Calculations on C4H5N9Zn in P21/c with r²SCAN+rVV10 yield a shear modulus of 6.7 GPa, a Young's modulus of 17.6 GPa, a Poisson's ratio σ of 0.31, a density ρ of 1.97 g/cm3, a bulk modulus (K) of 12.9 GPa and a Ranganathan–Ostoja-Starzewski anisotropy index of 1.9.
With DFT-r2SCAN, we obtain for Sc2PtSi in P21/m a spectral extent of optical hyperbolicity of 0.00 eV and an interband ε_2 averaged over 800–2500 nm of 34.
Calculations on Ca2Ge2Sb in P4/mbm with r²SCAN+rVV10 yield an average Bader charge of Ca of 1.38 e, an average Bader charge of Ge of -1.08 e and an average Bader charge of Sb of -0.61 e.
Calculations on Sr3PtP4 in Immm with DFT-r2SCAN yield a NN P–P separation of 2.25 Å, a Pt–P nearest-neighbor distance of 2.41 Å and a Sr–P nearest-neighbor distance of 3.05 Å.
Calculations on Yb3AuIn3Ge2 in P-62m with DFT-r2SCAN yield a real part ε_1 of the complex permittivity for 633 nm light of 4.2 and an ε_2 at 633 nm of 28.
With DFT-r2SCAN, we obtain for Ca6Mg2Ir in Fm-3m a bulk elastic modulus of 23 GPa.
Calculations on Tl4Dy3ErS8 in R-3m with r²SCAN+rVV10 (remark: 4f levels left out) yield a computed E_gap of 1.7 eV.
With DFT-r2SCAN, we obtain for LaSeF (lanthanum fluoride selenide) in P-6m2 a bulk/shear modulus ratio of 2.01, a longitudinal sound velocity of 4.82 km s⁻¹, a transverse sound velocity of 2.64 km s⁻¹, a mean sound velocity v_m of 2.94 km s⁻¹, a Debye temperature θ_D of 315 K and an amorphous limit of the lattice thermal conductivity of 0.73 W/(m K).